Computed values

KNaH2Te2 [#6], +1.2% uniaxial deformation along [010] / PBE+D3 / directionally averaged hole effective mass (harmonic mean): 0.648 m_e
TlNaNiF4 [#107] / PBE+U / directionally averaged hole effective mass (harmonic mean): 1.143 m_e / highest spin magnetic moment among all atomic sites: 1.879 Bohr magnetons